Computed values

- GaIn₇Se₈ [Pm]: PET-MAD-S 1.6+D3(BJ) (machine-learned potential) G_Hill 15.40 GPa, VRH Young's modulus 39.31 GPa, VRH Poisson's ratio 0.276
- theta-Al₂Cu(101) surface, d_slab = 9.4 Å: optB88-vdW density of states within about 0.2 eV of the Fermi energy 0.400 states/eV per atom
- Hf₂Pt₂S₇Se [P1], neutral S-site vacancy (site 3 of 7), 24-atom supercell, elemental reference states: MACE-MPA-0+D3(BJ) (machine-learned potential) ΔEf 1.98 eV
- D022 Al₃Ti(100) surface, d_slab = 7.7 Å: MACE-MPA-0 (machine-learned potential) surface energy γ 1.75 J/m^2